Simulation summary

Crystal  Space group  experimental value  Method  Bulk modulus [GPa]
LiNaTe  P4/nmm  -  r2SCAN meta-GGA  25
Al2SiO5  Cmc21  Al2SiO5 (sillimanite, Pnma): bulk modulus 175.1 GPa (single crystal, Voigt average from single-crystal constants, Brillouin scattering)  r2SCAN meta-GGA  93
As₂HfSr  R3̄m  -  r2SCAN meta-GGA  74
Rh₂Ti₃  I4/mmm  -  r2SCAN meta-GGA  182
Ge₃Nb₂Zr₃  Cmcm  -  r2SCAN meta-GGA  147
Na₂O₄RaSi  I4̄2m  -  r2SCAN meta-GGA  77
CoGeMn₂  Cm  -  r2SCAN meta-GGA  89
copper dioxide  Pbca  -  r2SCAN+U  114
Fe₈Nb₃Zn  R3m  -  r2SCAN meta-GGA  172
As₂BeGeMn₆Nb₆Si₂  P3  -  r2SCAN meta-GGA  155
Fe₃O₆RbSr  P2₁  -  r2SCAN+U  42
O₉V₂W₂  R3̄c  -  r2SCAN meta-GGA  202